Simulation summary

When an ultrathin sheet of SSn (both in-plane lattice constants changed by +0.75%) is calculated with HSE03, the ionization potential is 4.74 eV.
When an ultrathin sheet of MoSSe (both in-plane lattice constants changed by -3%) is calculated with PBEsol, the ionization potential is 5.47 eV.
When an ultrathin sheet of HfS2Se2Zr (both in-plane lattice constants changed by +1.5%) is calculated with r²SCAN, the ionization potential is 6.33 eV.
When an ultrathin sheet of SeTeZr is calculated with r²SCAN, the ionization potential is 5.06 eV.
When a sheet of WMoSe3Te is calculated with HSE06@PBE (remark: doubtful), the ionization potential is 5.40 eV.
When an ultrathin sheet of SSeZr is calculated with HSE06 (remark: doubtful), the ionization potential is 6.22 eV.
We ran r²SCAN on a sheet of GeSb2Te4 (remark: doubtful) and found that its ionization potential is 4.71 eV.
When an ultrathin sheet of Ga3S2Te (uniaxially strained in-plane by +3%, normal to a shortest lattice vector, remaining dimensions unchanged) is calculated with PBE, the ionization potential is 5.66 eV.